PtAl$_{2}$ (space group #225), interstitial Ar ($\mathrm{Ar_{i}}$) diffusion, Ar on a Pt site with the Pt atom pushed out at rest, highest saddle for 3D diffusion, Ar coordinated by 2 Pt and 4 Al, host Al displaced from lattice sites / DFT (r2SCAN) / shortest argon-platinum distance: 2.55 Å / shortest argon-aluminum distance: 2.99 Å / distance from Ar to the nearest ideal Al lattice site (vacant): 1.19 Å